Calculated properties

HSE06-D3(BJ)//r2SCAN+rVV10 gives the reaction O-H* + Ru(EtCp)(NC4H4) → O-Ru(EtCp)* + pyrrole (Ru(EtCp)(NC4H4) = (ethylcyclopentadienyl)(pyrrolyl)ruthenium) on amorphous SiO2 surface bearing 4.1 OH groups per nm² (1.45 nm² of surface per supercell) (remark: r2SCAN+rVV10 missed its lab check on barriers; a lower path may exist; one patch of a glass that a learned potential made; the slab has a lower form) an activation barrier (from the adsorbed state) of 1.23 eV and a transition-state energy (relative to the separated reactants) of -0.40 eV. r2SCAN+rVV10 gives the reaction SiHCl3 → SiHCl2* + Cl* (opening one of the surface's Si-Si bonds) on H-terminated Si(100)-(2×1), one H per surface dimer atom (1.18 nm² of surface per supercell) (remark: this method missed its lab check on barriers; a lower path may exist) an activation barrier (from the adsorbed state) of 2.45 eV and a transition-state energy (relative to the separated reactants) of 2.16 eV.